Relaxed structures from a DFT study of Nb on Sb's site in BiSbTe3 (P2/m)

They can include metastable forms and reference structures, such as a clean host or a free molecule. Learned potentials proposed many of the starting structures, and made any amorphous part.

A periodic cell (Bi10NbSb9Te30, charge +2), relaxed in HSE06:
50
Lattice="-7.5259 8.6777 0.0044 5.0161 4.3389 10.3884 2.5098 8.6777 -10.3928" pbc="T T T"
Sb 1.284 10.862 -8.415
Bi -2.521 13 -8.427
Te 0.11 13.05 -6.758
Te 0.097 8.707 -6.717
Te 3.703 10.853 -6.673
Te -3.84 15.188 -6.679
Te -1.199 6.488 -3.753
Te -1.189 15.198 -3.7
Te -5.11 13.034 -3.62
Te 2.316 8.856 -3.497
Te -0.994 10.854 -3.511
Te 2.365 12.835 -3.476
Sb 1.178 6.484 -1.992
Bi -2.532 8.616 -2.022
Sb -6.275 10.818 -2.009
Bi 5.072 12.99 -2.043
Bi -2.512 13.071 -1.964
Sb 1.25 15.17 -1.979
Bi -2.499 17.367 -2.034
Nb 1.219 10.835 -1.891
Te 0.103 8.856 -0.177
Te 3.55 10.851 -0.18
Te 0.139 12.848 -0.15
Te 0.018 17.339 -0.056
Te 0.013 4.353 -0.049
Te -3.752 6.525 -0.041
Te -3.751 10.831 -0.01
Te -3.773 15.178 -0.027
Te 3.764 15.19 -0.006
Te 0.002 21.673 0
Bi 2.492 4.341 1.99
Sb -1.234 6.492 2.029
Bi -5.019 8.714 2.002
Bi 2.489 8.704 2.027
Sb -1.237 10.852 1.979
Sb 6.344 10.906 2.045
Bi 2.498 13.019 2.044
Sb -1.275 15.207 1.989
Te 5.107 8.615 3.637
Te -2.395 8.69 3.635
Te -2.398 12.979 3.627
Te 1.226 6.52 3.705
Te 1.206 10.834 3.738
Te 1.192 15.192 3.675
Te 3.824 6.478 6.642
Te -0.106 8.658 6.725
Te -3.699 10.843 6.655
Te -0.07 13.02 6.708
Bi 2.505 8.634 8.345
Sb -1.259 10.818 8.385

A periodic cell (Bi10NbSb9Te30, net moment 2 μB), relaxed in HSE06:
50
Lattice="-7.5259 8.6777 0.0044 5.0161 4.3389 10.3884 2.5098 8.6777 -10.3928" pbc="T T T"
Sb 1.292 10.883 -8.431
Bi -2.55 13.02 -8.447
Te 0.108 13.043 -6.774
Te 0.087 8.68 -6.713
Te 3.72 10.857 -6.67
Te -3.846 15.195 -6.675
Te -1.192 6.502 -3.756
Te -5.105 13.033 -3.657
Te -1.19 15.178 -3.727
Te -1.062 10.851 -3.558
Te 2.341 8.79 -3.531
Te 2.367 12.889 -3.482
Bi -2.497 8.665 -2.057
Bi 5.041 12.985 -2.05
Sb 1.242 6.51 -2.027
Sb -6.278 10.828 -1.991
Bi -2.483 13.004 -2.024
Sb 1.246 15.159 -1.998
Bi -2.534 17.337 -2.045
Nb 1.245 10.839 -1.852
Te 0.077 8.819 -0.109
Te 3.62 10.854 -0.113
Te 0.088 12.87 -0.101
Te -0.002 4.313 -0.012
Te -3.766 6.509 -0.016
Te 3.743 6.513 -0.001
Te -7.514 8.669 0.005
Te -3.76 10.833 -0.009
Te 3.77 15.193 0
Te 0.003 17.355 -0.006
Sb -1.212 10.856 1.948
Bi 2.506 4.355 2.003
Sb -1.244 6.504 2.026
Bi -5.024 8.706 2.005
Bi 2.51 8.684 1.984
Sb 6.319 10.892 2.036
Bi 2.516 13.022 2.013
Sb -1.249 15.209 1.999
Te 5.123 8.63 3.645
Te -2.404 8.662 3.642
Te -2.406 13.001 3.636
Te 1.215 6.518 3.704
Te 1.206 10.849 3.704
Te 1.184 15.19 3.68
Te 3.815 6.492 6.654
Te -0.1 8.667 6.732
Te -3.718 10.831 6.659
Te -0.087 13.019 6.717
Bi 2.526 8.657 8.363
Sb -1.261 10.818 8.41

A periodic cell (Bi10NbSb9Te30, charge -1, net moment 3 μB), relaxed in HSE06:
50
Lattice="-7.5259 8.6777 0.0044 5.0161 4.3389 10.3884 2.5098 8.6777 -10.3928" pbc="T T T"
Sb 1.289 10.892 -8.443
Bi -2.557 13.031 -8.444
Te 0.104 13.032 -6.779
Te 0.084 8.665 -6.715
Te 3.722 10.86 -6.668
Te -3.848 15.19 -6.672
Te -1.188 6.512 -3.746
Te -5.093 13.025 -3.662
Te -1.193 15.161 -3.733
Te -1.072 10.843 -3.569
Te 2.345 8.776 -3.543
Te 2.365 12.913 -3.524
Bi -2.489 8.689 -2.057
Bi 5.008 12.997 -2.063
Bi -2.544 17.318 -2.058
Sb 1.276 6.519 -2.034
Sb -6.276 10.834 -1.991
Bi -2.467 12.983 -2.023
Sb 1.279 15.147 -2.032
Nb 1.263 10.84 -1.852
Te 0.061 8.799 -0.091
Te 3.652 10.853 -0.078
Te 0.068 12.873 -0.076
Te -0.01 4.3 0.004
Te -3.775 6.499 -0.002
Te 3.745 6.517 0.005
Te -7.518 8.671 0.008
Te -3.766 10.834 -0.006
Te 3.77 15.186 -0.002
Te -0.005 17.372 0.012
Sb -1.197 10.863 1.928
Bi 2.512 4.366 2.017
Sb -1.254 6.512 2.022
Bi -5.031 8.696 2.012
Bi 2.504 8.686 1.973
Sb 6.313 10.874 2.005
Bi 2.53 13.016 2.015
Sb -1.228 15.218 2.008
Te -2.416 8.632 3.649
Te 5.124 8.645 3.64
Te -2.4 13.023 3.637
Te 1.201 6.515 3.708
Te 1.2 10.851 3.7
Te 1.185 15.192 3.693
Te 3.809 6.502 6.653
Te -0.092 8.672 6.734
Te -3.734 10.827 6.658
Te -0.099 13.022 6.721
Bi 2.544 8.673 8.368
Sb -1.275 10.824 8.423

A periodic cell (Bi10NbSb9Te30, charge +1, net moment 1 μB), relaxed in HSE06:
50
Lattice="-7.5259 8.6777 0.0044 5.0161 4.3389 10.3884 2.5098 8.6777 -10.3928" pbc="T T T"
Te -5.01 17.345 -10.38
Bi -2.525 13.013 -8.453
Sb 1.291 10.868 -8.414
Te 0.11 13.051 -6.762
Te 0.093 8.695 -6.716
Te 3.718 10.852 -6.668
Te -3.829 15.195 -6.677
Te -1.191 6.488 -3.754
Te -1.195 15.199 -3.709
Te -5.116 13.03 -3.646
Te 2.32 8.83 -3.54
Te -1.044 10.85 -3.534
Te 2.367 12.856 -3.486
Bi -2.507 8.645 -2.065
Bi 5.053 12.979 -2.054
Sb 1.215 6.505 -1.997
Sb -6.272 10.823 -2.01
Bi -2.499 13.031 -2.018
Sb 1.238 15.169 -1.966
Bi -2.537 17.355 -2.039
Nb 1.257 10.84 -1.857
Te 0.088 8.841 -0.151
Te 3.59 10.858 -0.124
Te 0.116 12.862 -0.142
Te 0.012 4.339 -0.039
Te -3.76 6.512 -0.023
Te 3.75 6.506 -0.014
Te -3.752 10.831 -0.017
Te 3.77 15.191 -0.001
Te 0.013 17.33 -0.043
Bi 2.496 4.341 1.99
Sb -1.229 6.493 2.022
Bi -5.019 8.713 1.99
Bi 2.505 8.687 1.998
Sb -1.231 10.855 1.977
Sb 6.344 10.91 2.049
Bi 2.493 13.029 2.026
Sb -1.257 15.213 2.009
Te 5.117 8.623 3.649
Te -2.391 8.685 3.636
Te -2.404 12.979 3.639
Te 1.221 6.51 3.706
Te 1.206 10.841 3.718
Te 1.192 15.196 3.688
Te 3.813 6.48 6.646
Te -0.105 8.672 6.734
Te -3.712 10.835 6.654
Te -0.083 13.019 6.7
Bi 2.506 8.644 8.353
Sb -1.256 10.824 8.392

A periodic cell (Bi10NbSb9Te30, charge -2), relaxed in HSE06:
50
Lattice="-7.5259 8.6777 0.0044 5.0161 4.3389 10.3884 2.5098 8.6777 -10.3928" pbc="T T T"
Te -5.011 17.341 -10.373
Sb 1.332 10.962 -8.457
Bi -2.509 13.025 -8.475
Te 0.114 13.041 -6.78
Te 0.052 8.594 -6.681
Te 3.675 10.847 -6.664
Te -3.877 15.175 -6.685
Te -1.204 6.48 -3.756
Te -1.206 15.204 -3.666
Te -5.102 13.058 -3.605
Te -0.971 10.942 -3.461
Te 2.35 12.876 -3.466
Te 2.341 8.944 -3.443
Bi -2.482 8.676 -2.081
Bi 5.054 12.992 -2.075
Sb 1.219 6.432 -2.047
Sb 1.247 15.143 -1.978
Bi -2.535 17.365 -1.969
Sb -6.249 10.772 -1.934
Nb 1.277 10.888 -1.86
Bi -2.503 13.077 -1.913
Te 0.122 8.865 -0.094
Te 3.602 10.865 -0.09
Te 0.073 12.852 -0.058
Te -0.004 4.287 -0.001
Te -3.794 6.519 -0.023
Te 3.736 6.522 0.027
Te -3.749 10.829 0.008
Te 3.747 15.167 0.007
Te -0.029 17.334 0.032
Sb -1.21 10.859 1.943
Bi 2.552 4.339 2.028
Bi -5.059 8.693 2.024
Bi 2.494 8.717 1.995
Sb 6.296 10.904 2.039
Sb -1.235 15.231 1.999
Sb -1.252 6.543 2.057
Bi 2.56 13.03 2.069
Te 5.145 8.589 3.636
Te 1.188 6.513 3.698
Te -2.452 8.597 3.663
Te 1.166 10.842 3.718
Te -2.454 12.934 3.655
Te 1.192 15.185 3.684
Te 3.835 6.485 6.684
Te -3.703 10.828 6.674
Te -0.112 8.662 6.777
Te -0.046 13.032 6.763
Bi 2.526 8.658 8.401
Sb -1.29 10.778 8.452

A periodic cell (Bi10NbSb9Te30, charge -2, net moment 2 μB), relaxed in HSE06:
50
Lattice="-7.5259 8.6777 0.0044 5.0161 4.3389 10.3884 2.5098 8.6777 -10.3928" pbc="T T T"
Te -5.005 17.35 -10.373
Sb 1.325 10.923 -8.453
Bi -2.553 13.037 -8.45
Te 0.107 13.027 -6.775
Te 0.082 8.67 -6.696
Te 3.705 10.839 -6.666
Te -3.859 15.186 -6.659
Te -1.194 6.5 -3.727
Te -1.199 15.176 -3.696
Te -5.08 13.062 -3.638
Te 2.345 8.798 -3.509
Te -1.061 10.868 -3.55
Te 2.359 12.918 -3.513
Bi 5.001 12.987 -2.051
Sb 1.274 6.491 -2.031
Bi -2.49 8.697 -2.04
Sb -6.282 10.782 -1.964
Bi -2.482 12.99 -1.987
Sb 1.258 15.135 -1.998
Bi -2.565 17.325 -2.022
Nb 1.265 10.857 -1.822
Te 0.066 8.822 -0.071
Te -0.002 4.299 0.025
Te -3.776 6.505 0.005
Te 3.746 6.517 0.028
Te -3.775 10.831 0.009
Te 3.643 10.862 -0.048
Te 0.062 12.868 -0.043
Te 3.759 15.178 0.017
Te -0.01 17.369 0.034
Sb -1.202 10.874 1.939
Bi 2.55 4.362 2.037
Bi -5.02 8.69 2.025
Bi 2.501 8.686 1.978
Sb 6.313 10.93 2.049
Bi 2.534 13.024 2.049
Sb -1.225 15.262 2.04
Sb -1.248 6.518 2.056
Te -2.419 12.995 3.65
Te 1.206 6.508 3.723
Te -2.437 8.606 3.67
Te 5.108 8.636 3.656
Te 1.18 10.849 3.709
Te 1.189 15.214 3.709
Te 3.811 6.488 6.682
Te -3.724 10.826 6.683
Te -0.099 8.668 6.778
Te -0.082 13.044 6.752
Bi 2.551 8.666 8.409
Sb -1.295 10.781 8.464

A periodic cell (Bi10NbSb9Te30, charge -2, net moment 4 μB), relaxed in HSE06:
50
Lattice="-7.5259 8.6777 0.0044 5.0161 4.3389 10.3884 2.5098 8.6777 -10.3928" pbc="T T T"
Sb 1.303 10.892 -8.469
Bi -2.546 13.029 -8.46
Te 0.102 13.014 -6.79
Te 0.093 8.665 -6.725
Te 3.7 10.841 -6.685
Te -3.859 15.179 -6.682
Te -1.179 6.511 -3.74
Te -1.191 15.168 -3.714
Te -1.068 10.863 -3.562
Te -5.084 13.053 -3.649
Te 2.343 8.787 -3.526
Te 2.36 12.926 -3.535
Bi -2.484 8.704 -2.053
Bi 5.003 12.987 -2.07
Bi -2.556 17.319 -2.053
Sb 1.274 6.511 -2.024
Sb -6.272 10.807 -1.984
Bi -2.492 12.989 -2.008
Sb 1.271 15.131 -2.015
Nb 1.269 10.857 -1.841
Te 0.068 8.803 -0.092
Te 3.655 10.854 -0.061
Te 0.058 12.883 -0.057
Te 0.002 4.307 -0.007
Te -3.77 6.504 -0.015
Te 3.748 6.522 0.008
Te -3.769 10.833 -0.002
Te 3.763 15.178 -0.007
Te -0.004 17.366 0.003
Sb -1.208 10.876 1.939
Bi 2.522 4.361 2.012
Sb -1.262 6.506 2.022
Bi -5.025 8.691 2.007
Bi 2.501 8.686 1.972
Sb 6.324 10.899 2.004
Bi 2.537 13.013 2.01
Sb -1.223 15.24 2.007
Te -2.434 8.61 3.65
Te 5.118 8.635 3.633
Te -2.414 12.997 3.627
Te 1.192 6.501 3.7
Te 1.189 10.856 3.697
Te 1.195 15.205 3.679
Te 3.819 6.492 6.658
Te -0.099 8.671 6.746
Te -3.713 10.825 6.661
Te -0.08 13.046 6.731
Bi 2.54 8.671 8.369
Sb -1.277 10.803 8.428
Te -2.499 13.01 10.383

A periodic cell (Bi10NbSb9Te30, charge +2), relaxed in DD-RSH-CAM:
50
Lattice="-7.5259 8.6777 0.0044 5.0161 4.3389 10.3884 2.5098 8.6777 -10.3928" pbc="T T T"
Sb 1.282 10.861 -8.406
Bi -2.518 13.003 -8.41
Te 0.095 8.706 -6.689
Te 0.109 13.043 -6.73
Te 3.707 10.852 -6.641
Te -3.833 15.186 -6.645
Te -1.203 6.491 -3.785
Te -1.192 15.198 -3.731
Te -5.109 13.036 -3.647
Te 2.308 8.859 -3.517
Te -0.992 10.855 -3.532
Te 2.363 12.831 -3.496
Bi 5.071 12.994 -2.056
Sb 1.18 6.488 -1.999
Bi -2.532 8.619 -2.036
Sb -6.276 10.821 -2.014
Bi -2.511 13.067 -1.981
Sb 1.252 15.17 -1.986
Bi -2.501 17.367 -2.048
Nb 1.221 10.838 -1.899
Te 0.098 8.854 -0.178
Te 3.554 10.855 -0.185
Te 0.14 12.852 -0.15
Te 0.016 17.34 -0.056
Te 0.011 4.351 -0.05
Te -3.751 6.524 -0.039
Te 3.75 6.502 -0.031
Te -3.751 10.831 -0.012
Te 3.765 15.188 -0.006
Te 0.004 21.671 -0.002
Bi 2.494 4.341 2.004
Sb -1.233 6.49 2.034
Bi -5.019 8.71 2.017
Bi 2.493 8.704 2.038
Sb -1.236 10.85 1.984
Sb -1.275 15.203 1.992
Sb 6.342 10.9 2.056
Bi 2.5 13.016 2.056
Te 1.232 6.521 3.732
Te 5.107 8.616 3.663
Te -2.393 8.685 3.658
Te -2.399 12.977 3.652
Te 1.191 15.19 3.699
Te 1.208 10.832 3.768
Te 3.82 6.481 6.609
Te -3.703 10.844 6.626
Te -0.106 8.66 6.701
Te -0.072 13.025 6.683
Bi 2.505 8.636 8.332
Sb -1.261 10.821 8.379

A periodic cell (Bi10NbSb9Te30, net moment 2 μB), relaxed in DD-RSH-CAM:
50
Lattice="-7.5259 8.6777 0.0044 5.0161 4.3389 10.3884 2.5098 8.6777 -10.3928" pbc="T T T"
Sb 1.289 10.879 -8.422
Bi -2.545 13.022 -8.428
Te 0.09 8.682 -6.687
Te 0.107 13.038 -6.748
Te 3.721 10.856 -6.636
Te -3.842 15.195 -6.642
Te -1.197 6.502 -3.788
Te -1.193 15.181 -3.758
Te -5.106 13.037 -3.681
Te -1.056 10.853 -3.579
Te 2.331 8.798 -3.549
Te 2.363 12.883 -3.5
Bi -2.499 8.663 -2.068
Bi 5.041 12.988 -2.062
Bi -2.533 17.34 -2.056
Sb 1.236 6.51 -2.029
Sb -6.278 10.83 -1.997
Bi -2.485 13.008 -2.035
Sb 1.245 15.16 -2.002
Nb 1.243 10.839 -1.865
Te 0.074 8.814 -0.112
Te 3.625 10.857 -0.116
Te 0.09 12.874 -0.101
Te -0.001 4.316 -0.015
Te -3.764 6.511 -0.016
Te 3.743 6.511 -0.002
Te -7.514 8.667 0.002
Te -3.758 10.833 -0.011
Te 3.77 15.192 -0.002
Te 0 17.351 -0.009
Bi 2.506 4.353 2.017
Sb -1.241 6.503 2.027
Bi -5.025 8.703 2.02
Bi 2.514 8.684 1.998
Sb -1.211 10.852 1.953
Sb 6.316 10.887 2.041
Bi 2.517 13.02 2.024
Sb -1.247 15.202 1.998
Te 1.221 6.517 3.732
Te 5.125 8.629 3.669
Te -2.4 8.663 3.663
Te 1.212 10.847 3.735
Te -2.403 12.994 3.66
Te 1.185 15.19 3.705
Te 3.813 6.494 6.62
Te -3.721 10.832 6.628
Te -0.102 8.669 6.708
Te -0.09 13.024 6.692
Bi 2.523 8.657 8.348
Sb -1.263 10.822 8.404

A periodic cell (Bi10NbSb9Te30, charge -1, net moment 3 μB), relaxed in DD-RSH-CAM:
50
Lattice="-7.5259 8.6777 0.0044 5.0161 4.3389 10.3884 2.5098 8.6777 -10.3928" pbc="T T T"
Sb 1.286 10.887 -8.435
Bi -2.551 13.031 -8.426
Te 0.103 13.028 -6.755
Te 0.088 8.668 -6.69
Te 3.723 10.86 -6.635
Te -3.844 15.188 -6.641
Te -1.194 6.512 -3.777
Te -1.2 15.164 -3.764
Te -5.093 13.028 -3.686
Te 2.336 8.787 -3.562
Te -1.063 10.844 -3.587
Te 2.357 12.903 -3.539
Bi -2.492 8.684 -2.067
Bi 5.009 12.998 -2.075
Bi -2.543 17.322 -2.069
Sb 1.27 6.521 -2.037
Sb -6.276 10.837 -1.996
Bi -2.47 12.988 -2.033
Sb 1.275 15.149 -2.035
Nb 1.261 10.841 -1.862
Te 0.06 8.796 -0.095
Te 3.655 10.854 -0.081
Te 0.072 12.878 -0.077
Te -0.007 4.307 0.001
Te -3.772 6.502 -0.004
Te 3.747 6.515 0.004
Te -7.519 8.671 0.004
Te -3.764 10.834 -0.007
Te 3.769 15.184 -0.005
Te -0.009 17.367 0.007
Sb -1.199 10.859 1.935
Bi 2.511 4.364 2.031
Sb -1.248 6.511 2.02
Bi -5.03 8.695 2.028
Bi 2.508 8.685 1.99
Sb 6.311 10.869 2.008
Bi 2.529 13.017 2.027
Sb -1.226 15.211 2.007
Te 1.207 6.513 3.739
Te -2.412 8.633 3.67
Te 5.125 8.644 3.664
Te 1.206 10.849 3.732
Te -2.396 13.017 3.662
Te 1.19 15.193 3.72
Te 3.805 6.502 6.62
Te -3.736 10.828 6.626
Te -0.094 8.674 6.709
Te -0.101 13.026 6.698
Bi 2.54 8.672 8.353
Sb -1.276 10.826 8.415

A periodic cell (Bi10NbSb9Te30, charge +1, net moment 1 μB), relaxed in DD-RSH-CAM:
50
Lattice="-7.5259 8.6777 0.0044 5.0161 4.3389 10.3884 2.5098 8.6777 -10.3928" pbc="T T T"
Te -5.009 17.342 -10.386
Sb 1.288 10.864 -8.397
Bi -2.518 13.018 -8.428
Te 0.08 8.693 -6.692
Te 0.1 13.043 -6.745
Te -3.818 15.19 -6.653
Te 3.724 10.852 -6.64
Te -1.199 6.489 -3.785
Te -5.109 13.034 -3.669
Te -1.204 15.206 -3.736
Te 2.309 8.835 -3.568
Te -1.045 10.84 -3.551
Te 2.38 12.857 -3.503
Bi -2.506 8.639 -2.072
Bi 5.06 12.984 -2.06
Sb 1.205 6.505 -1.999
Sb -6.275 10.822 -2.016
Bi -2.495 13.038 -2.019
Sb 1.237 15.168 -1.97
Bi -2.533 17.36 -2.044
Nb 1.255 10.842 -1.881
Te 0.081 8.832 -0.146
Te 3.591 10.859 -0.125
Te 0.116 12.871 -0.132
Te 0.008 4.335 -0.04
Te -3.755 6.515 -0.026
Te 3.749 6.506 -0.011
Te -3.75 10.829 -0.02
Te 3.77 15.195 0.001
Te 0.012 17.334 -0.038
Bi 2.497 4.339 2.007
Sb -1.224 6.493 2.025
Bi -5.023 8.709 2.007
Bi 2.508 8.693 2.012
Sb -1.226 10.852 1.978
Bi 2.494 13.027 2.039
Sb -1.256 15.204 2.009
Sb 6.34 10.903 2.059
Te -2.397 8.678 3.648
Te 1.234 6.514 3.724
Te 5.113 8.624 3.667
Te 1.217 10.84 3.745
Te -2.407 12.977 3.657
Te 1.198 15.196 3.703
Te 3.806 6.487 6.613
Te -3.72 10.834 6.625
Te -0.101 8.673 6.712
Te -0.079 13.024 6.678
Bi 2.506 8.644 8.338
Sb -1.261 10.829 8.383

A periodic cell (Bi10NbSb9Te30, charge -2), relaxed in DD-RSH-CAM:
50
Lattice="-7.5259 8.6777 0.0044 5.0161 4.3389 10.3884 2.5098 8.6777 -10.3928" pbc="T T T"
Te -5.012 17.34 -10.378
Bi -2.507 13.027 -8.455
Sb 1.319 10.951 -8.443
Te 0.109 13.033 -6.751
Te 0.069 8.602 -6.655
Te -3.873 15.172 -6.653
Te 3.675 10.847 -6.628
Te -1.208 6.486 -3.798
Te -1.208 15.206 -3.696
Te -5.098 13.057 -3.629
Te 2.327 8.938 -3.461
Te -0.962 10.951 -3.476
Te 2.34 12.859 -3.482
Sb 1.213 6.436 -2.052
Bi -2.482 8.673 -2.097
Bi 5.058 12.999 -2.093
Sb 1.253 15.143 -1.983
Bi -2.528 17.369 -1.982
Sb -6.249 10.783 -1.939
Nb 1.269 10.883 -1.878
Bi -2.506 13.089 -1.919
Te 0.12 8.859 -0.099
Te 3.599 10.874 -0.095
Te 0.083 12.852 -0.06
Te -0.005 4.292 -0.001
Te -3.792 6.525 -0.022
Te 3.726 6.526 0.028
Te -3.743 10.828 0.011
Te 3.751 15.167 0.003
Te -0.032 17.329 0.029
Bi 2.542 4.337 2.045
Bi -5.063 8.69 2.037
Bi 2.501 8.72 2.02
Sb -1.211 10.854 1.95
Sb 6.295 10.884 2.043
Sb -1.237 15.212 1.994
Sb -1.252 6.54 2.058
Bi 2.564 13.032 2.085
Te 1.193 6.514 3.729
Te -2.448 8.596 3.683
Te 5.156 8.583 3.665
Te 1.172 10.847 3.75
Te -2.447 12.938 3.679
Te 1.19 15.184 3.708
Te 3.833 6.491 6.648
Te -3.71 10.827 6.638
Te -0.055 13.033 6.739
Te -0.111 8.666 6.752
Bi 2.524 8.662 8.384
Sb -1.289 10.786 8.443

A periodic cell (Bi10NbSb9Te30, charge -2, net moment 2 μB), relaxed in DD-RSH-CAM:
50
Lattice="-7.5259 8.6777 0.0044 5.0161 4.3389 10.3884 2.5098 8.6777 -10.3928" pbc="T T T"
Te -5.007 17.349 -10.376
Sb 1.313 10.904 -8.44
Bi -2.546 13.034 -8.428
Te 0.105 13.021 -6.753
Te 0.093 8.675 -6.676
Te 3.708 10.839 -6.633
Te -3.854 15.18 -6.628
Te -1.197 6.505 -3.757
Te -5.084 13.058 -3.659
Te -1.204 15.176 -3.725
Te -1.052 10.868 -3.569
Te 2.337 8.805 -3.528
Te 2.349 12.912 -3.527
Bi 5.002 12.989 -2.061
Sb 1.267 6.501 -2.03
Bi -2.488 8.695 -2.047
Sb -6.285 10.8 -1.966
Bi -2.485 12.994 -1.997
Sb 1.254 15.137 -1.998
Bi -2.559 17.329 -2.032
Nb 1.264 10.858 -1.829
Te 0.065 8.814 -0.072
Te 0.001 4.308 0.021
Te -3.771 6.507 0.006
Te 3.748 6.516 0.026
Te -3.774 10.83 0.013
Te 3.648 10.862 -0.045
Te 0.065 12.878 -0.041
Te 3.76 15.177 0.013
Te -0.012 17.366 0.029
Bi 2.536 4.359 2.048
Sb -1.244 6.515 2.047
Bi -5.022 8.686 2.041
Bi 2.505 8.687 2.001
Sb -1.206 10.868 1.953
Sb 6.314 10.911 2.045
Sb -1.223 15.244 2.034
Bi 2.532 13.025 2.058
Te -2.431 8.609 3.689
Te 5.113 8.638 3.678
Te 1.188 10.848 3.741
Te -2.411 12.998 3.671
Te 1.193 15.211 3.734
Te 1.208 6.506 3.752
Te 3.807 6.492 6.649
Te -0.1 8.673 6.75
Te -3.727 10.826 6.651
Te -0.087 13.046 6.731
Bi 2.541 8.668 8.387
Sb -1.289 10.796 8.451

A periodic cell (Bi10NbSb9Te30, charge -2, net moment 4 μB), relaxed in DD-RSH-CAM:
50
Lattice="-7.5259 8.6777 0.0044 5.0161 4.3389 10.3884 2.5098 8.6777 -10.3928" pbc="T T T"
Sb 1.297 10.885 -8.457
Bi -2.541 13.028 -8.441
Te 0.102 13.011 -6.77
Te 0.097 8.667 -6.703
Te 3.704 10.841 -6.654
Te -3.855 15.177 -6.652
Te -1.186 6.512 -3.769
Te -5.086 13.053 -3.671
Te -1.2 15.17 -3.743
Te -1.059 10.864 -3.58
Te 2.336 8.797 -3.546
Te 2.353 12.917 -3.55
Bi -2.485 8.7 -2.064
Bi 5.005 12.989 -2.084
Bi -2.554 17.325 -2.066
Sb 1.268 6.515 -2.028
Sb -6.273 10.815 -1.991
Bi -2.492 12.996 -2.018
Sb 1.267 15.134 -2.019
Nb 1.267 10.858 -1.85
Te 0.067 8.8 -0.093
Te 3.658 10.855 -0.062
Te 0.061 12.889 -0.056
Te 0.005 4.314 -0.009
Te -3.768 6.507 -0.016
Te 3.749 6.521 0.006
Te -3.769 10.832 -0.001
Te 3.763 15.175 -0.01
Te -0.008 17.363 -0.002
Sb -1.21 10.868 1.948
Bi 2.521 4.357 2.027
Sb -1.257 6.505 2.022
Bi -5.027 8.689 2.025
Bi 2.506 8.686 1.992
Sb 6.321 10.891 2.008
Bi 2.537 13.013 2.024
Sb -1.221 15.229 2.006
Te -2.407 12.995 3.648
Te 1.2 6.5 3.728
Te -2.431 8.611 3.669
Te 5.121 8.635 3.654
Te 1.196 10.853 3.726
Te 1.201 15.203 3.704
Te 3.814 6.495 6.626
Te -3.717 10.826 6.631
Te -0.101 8.673 6.721
Te -0.082 13.048 6.708
Bi 2.535 8.67 8.351
Sb -1.276 10.809 8.418
Te -2.501 13.009 10.38
